Compound  Case  Functional  Remark  Result
C on Si's site with added H near the interface of SiO2 on Si(001)  3.8 Å into the Si from interface 1  HISS  one site in one model; the same calculation in HSE06 missed its lab check  energy of the 0/-1 charge transition level above the valence-band maximum of silicon 1.32 eV
an N vacancy near the interface of Si3N4 on Si(111)  2.2 Å into the amorphous Si3N4 from interface 2, at a site bonded to 3 Si  HSE06  one site in one model; this method missed its lab check  energy of the +1/-1 charge transition level above the valence-band maximum of silicon 0.28 eV; E_CBM(Si) − ε(+1/-1) 0.84 eV; E(+1/-1) − E_V, with E_V of amorphous Si3N4 1.61 eV; separation between the amorphous Si3N4 conduction-band edge and the +1/-1 trap level, E_C − E_t 2.84 eV
a Si vacancy near the interface of HfO2 on Si(001)  4.6 Å into the Si from interface 1, the upper (001) face of Si against HfO2, at a site bonded to 4 Si  TASK  one site in one model; one charge is only metastable; the defect moves or rebonds away from this site; not converged with the cell's size; the same calculation in HSE06 missed its lab check  energy of the -1/-2 charge transition level above the valence-band maximum of silicon 1.12 eV
O vacancy near an interface of the HfO2/SiO2/Si(110) stack  0.6 Å into the amorphous SiO2 from interface 2, the first interface of SiO2 with HfO2, at a site bonded to 2 Hf + 1 Si  HISS  one site in one model; one charge is only metastable; not converged with the cell's size; the same calculation in HSE06 missed its lab check  energy of the +2/+1 charge transition level above the valence-band maximum of silicon 1.59 eV
vacant O site near the junction of Si4O5N2 with the (001) surface of Si  0.6 Å into the amorphous Si4O5N2 from interface 1, at a site bonded to 2 Si  TASK  one site in one model; one charge is only metastable; the same calculation in HSE06 missed its lab check  energy of the +2/+1 charge transition level above the valence-band maximum of silicon -0.42 eV; energy of the +2/0 charge transition level above the valence-band maximum of silicon -0.67 eV; energy of the +1/0 charge transition level above the valence-band maximum of silicon -0.92 eV; energy of the 0/-1 charge transition level above the valence-band maximum of silicon 1.35 eV; energy of the -1/-2 charge transition level above the valence-band maximum of silicon 1.97 eV
threefold-coordinated Si defect (bonded to three Si) to which Cl is added, near the interface of Al2O3 on (001)-oriented Si  0.9 Å into the Si from interface 1, the upper (001) face of Si against Al2O3  HSE06  one site in one model; one charge is only metastable; a lower structure may be missing; the passivant also bonds to other atoms; the passivant doesn't stay bonded at the defect; the defect moves or rebonds away from this site; this method missed its lab check  energy of the 0/-2 charge transition level above the valence-band maximum of silicon 1.36 eV
nitrogen dangling bond (two silicon neighbors) with added hydrogen close to the interface between Si2N2O and (001) silicon  0.4 Å into the amorphous Si2N2O from interface 1  HSE06  one site in one model; one charge is only metastable; a lower structure may be missing; its depth differs with its charge; this method missed its lab check  energy of the +2/0 charge transition level above the valence-band maximum of silicon -0.21 eV